Simulation summary

With r²SCAN+rVV10, we obtain for orthorhombic PHS2 (space group Pna2_1, #33) a mean electron effective mass of 1.60 m_e. Calculations on monoclinic Zn2Si2As3P (space group C2, #5) with r2SCAN meta-GGA yield a mean electron effective mass of 0.38 m_e. Calculations on Cs2NaTlSb2 (space group Ibam) with r²SCAN+rVV10 yield a mean electron effective mass of 0.71 m_e. With r2SCAN meta-GGA, we obtain for cubic Sr2GaVO6 (space group Fm-3m, #225) a mean electron effective mass of 1.90 m_e. Calculations on triclinic ferrous aluminate (space group P1, #1) with r²SCAN+U yield a mean electron effective mass of 6.70 m_e. Calculations on Rb2Li2SeS (space group P4mm) with r²SCAN+rVV10 yield a mean electron effective mass of 0.33 m_e. With r²SCAN+rVV10, we obtain for orthorhombic CH3Cl (space group Cmc2_1, #36) a mean electron effective mass of 0.94 m_e. With r²SCAN+U, we obtain for Ca3Cd3CoO8 (space group R-3m) a mean electron effective mass of 1.60 m_e. With r²SCAN+rVV10, we obtain for triclinic Tl2AsHS4 (space group P1, #1) a mean electron effective mass of 0.85 m_e. With r2SCAN meta-GGA, we obtain for trigonal Cs2SiH6 (space group P-3m1, #164) a mean electron effective mass of 0.42 m_e. With r²SCAN+U+rVV10, we obtain for tetragonal Cs2VCl5F (space group I4mm, #107) a mean electron effective mass of 14.00 m_e. With r²SCAN+rVV10, we obtain for Rb2HgCdBr6 (space group C2/m) a mean electron effective mass of 0.37 m_e.